Computed values

At the r2SCAN level, O on P's site next to Si on Ga's site in zinc-blende GaP [F-43m] (charge 0, Cs symmetry, local vibrational mode: the highest of 6, shared by the defect's Si and O) shows an isotopic shift in harmonic frequency when the defect's ¹⁶O is replaced by ¹⁸O of -33.1 cm⁻¹ and a ²⁸Si→³⁰Si isotope shift of the harmonic frequency for the defect's Si atom of -9.9 cm⁻¹.

According to r2SCAN, oxygen-site nitrogen next to oxygen-site nitrogen in argutite (GeO₂) (charge -1, C1 symmetry, local vibrational mode: the highest of 2) (remark: its lab check passed, but had no case like this) has a Δω_harm (¹⁴N → ¹⁵N at both defect N sites) of -25.6 cm⁻¹ and a harmonic wavenumber shift Δν for ¹⁸O-for-¹⁶O substitution at a neighboring oxygen atom of -4.5 cm⁻¹.

At the r2SCAN level, sulfur-site carbon next to molybdenum-site rhenium in 2H-MoS₂ (2H polytype, at the measured lattice, charge +1, Cs symmetry, local vibrational mode: the highest of 3) shows a ¹²C→¹³C isotope shift of the harmonic frequency for the defect's C atom of -23.3 cm⁻¹.

According to r2SCAN, Ga on As's site next to O on As's site in zinc-blende GaAs [F-43m] (charge +1, C1 symmetry, local vibrational mode: the highest of 2) (remark: the ground state's spin is unsure; a nearby empty level may soften the modes too much; the cell may be too small) has an isotopic shift in harmonic frequency when the defect's ¹⁶O is replaced by ¹⁸O of -23.3 cm⁻¹.

At the r2SCAN level, a carbon self-interstitial in 3C-SiC [#216] (3C polytype, charge +2, D2d symmetry, local vibrational mode: the highest of 2, mainly a stretch of C-C) shows a ¹²C→¹³C isotope shift of the harmonic frequency for the defect's C atom of -34.0 cm⁻¹ and a ¹²C→¹³C isotope shift of the harmonic frequency for one C atom 1.26 Å from the defect's C of -34.0 cm⁻¹.

At the r2SCAN level, F on O's site next to Si on Y's site in cubic Y2O3 [Ia-3] (charge -1, C1 symmetry, local vibrational mode: the 2nd highest of 2, mainly a stretch of O-Si) (remark: its lab check passed, but had no case like this) shows a ²⁸Si→³⁰Si isotope shift of the harmonic frequency for the defect's Si atom of -6.2 cm⁻¹ and a harmonic wavenumber shift Δν for ¹⁸O-for-¹⁶O substitution at one oxygen atom 1.72 Å from the defect's silicon of -25.4 cm⁻¹.

According to r2SCAN, aluminum-site beryllium next to arsenic-site oxygen in AlAs (charge 0, C3v symmetry, local vibrational mode: the 2nd highest of 7, 2-fold degenerate) has an isotopic shift in harmonic frequency when the defect's ¹⁶O is replaced by ¹⁸O of -19.0 cm⁻¹.

At the r2SCAN level, the nitrogen vacancy next to hydrogen in an interstitial position in AlN (charge -2, Cs symmetry, local vibrational mode: the 2nd highest of 3) shows a H→D isotope shift of the defect's harmonic vibrational frequency of -392.0 cm⁻¹ and a harmonic H/D frequency ratio with the defect's H replaced by D of 1.370.

At the r2SCAN level, B on Ga's site next to interstitial F in wurtzite GaN [P63mc] (charge -1, C3v symmetry, local vibrational mode: the highest of 7, shared by the defect's B and F) shows an isotopic shift Δν in the harmonic approximation (¹⁰B relative to ¹¹B at the B atom of the defect) of 37.4 cm⁻¹ and a harmonic wavenumber shift Δν for ¹⁵N-for-¹⁴N substitution at one nitrogen atom 2.16 Å from the defect's fluorine of -0.8 cm⁻¹.

At the r2SCAN level, indium-site silicon next to hydrogen in an interstitial position in InP (charge 0, C3v symmetry, local vibrational mode: the 4th highest of 7, mostly of atoms other than the defect's H and Si) (remark: may lie within the host's longitudinal optical band) shows a ²⁸Si→³⁰Si isotope shift of the harmonic frequency for the defect's Si atom of -0.4 cm⁻¹.

According to r2SCAN, hafnium-site tantalum next to hydrogen in an interstitial position in m-HfO₂ (charge -1, C1 symmetry, local vibrational mode: the 2nd highest of 3) has a H→D isotope shift of the defect's harmonic vibrational frequency of -355.0 cm⁻¹ and a harmonic H/D frequency ratio with the defect's H replaced by D of 1.376.

According to r2SCAN, a carbon self-interstitial next to a carbon self-interstitial in diamond (C) (charge -1, C1 symmetry, local vibrational mode: the 2nd highest of 9 found about its light atoms) has a harmonic vibrational frequency shift on substituting ¹³C for both ¹²C atoms of the defect of -9.5 cm⁻¹.

At the r2SCAN level, hafnium-site silicon next to an oxygen self-interstitial in ordered Hf₀.₅Zr₀.₅O₂ [#7] (polar orthorhombic phase, Hf and Zr in alternate (001) planes, charge +2, at a 4-fold site of O, C1 symmetry, local vibrational mode: the highest of 5, mainly a stretch of O-O) (remark: its lab check passed, but had no case like this) shows a harmonic isotopic frequency shift on replacing ¹⁶O with ¹⁸O at both O sites of the defect of -23.3 cm⁻¹ and an isotopic shift in harmonic frequency on substituting ¹⁸O for ¹⁶O at a site 1.46 Å from the defect's O of -29.4 cm⁻¹.

According to r2SCAN, interstitial H next to interstitial H in zinc-blende ZnS [F-43m] (charge 0, D2d symmetry, local vibrational mode: the 3rd highest of 4, mainly a rattling of the whole H2 molecule) has an isotope shift of the harmonic frequency on replacing both H atoms of the defect with D of -181.2 cm⁻¹ and a ratio of harmonic wavenumbers before and after replacing both H atoms in the defect with deuterium of 1.378.